BaCu2Al, (11-20) film, about 13 Å thick (on the ordered crystal's own axes), with Sr for the outermost Ba by GGA-PBEsol → mean NN distance 2.621 Å, geometric thickness (center to center of the outermost atoms) 10.89 Å, nearest-neighbor distance between a substituted site and the rest of the film 3.052 Å
Ba₄SSe₃ [No. 166] by HISS → calculated Eg 3.16 eV
Ca₂MnI₆, neutral Mn on the Ca site (Mn_{Ca}) in a sheet, supercell size: 36 atoms by LDA → electron affinity 4.20 eV
GeSi₁₁ [No. 157], neutral Ge on the Si site (Ge_{Si}) (site 2 of 5), germanium-rich, 36 atoms/cell by GGA-PBEsol → defect formation enthalpy ΔHf 0.07 eV
LiSrBi [P4/nmm], (100) surface, 12.0 Å film by GGA-PBEsol → electron affinity 3.22 eV
β-HfMo₂O₈, Zr at the Hf position (Zr_{Hf}), 1 in every 4 substituted by r²SCAN (remark: doubtful) → substitution energy 0.13 eV
Sc₂TeSe(112̄0) [No. 166], t_film = 13.8 Å by GGA-PBEsol → electronic DOS in a window of about ±0.2 eV centered on the Fermi energy 0.658 states/eV per atom
Pb₈Se₃Te₅ [No. 10] by LAK → mean atomic volume 35.2 Å3/atom
InAsF₆(112̄0) [No. 148], t_film = 3.8 Å by MACE-MPA-0 (machine-learned potential) (remark: doubtful) → surface energy σ 0.14 J m⁻²
U₂Ni₃Al [No. 194] by HSE06 → calculated Eg 0.00 eV
BaCa₂P₂(101̄1) [No. 164], t_film = 14.5 Å by HSE06 → electron affinity 1.47 eV
SrMgCu₂ [No. 194], neutral Cu on the Mg site (Cu_{Mg}), 32-atom supercell, referenced to the pure elements by r2SCAN-L (remark: doubtful: it includes the strain energy of another functional's geometry) → defect formation enthalpy ΔHf 0.15 eV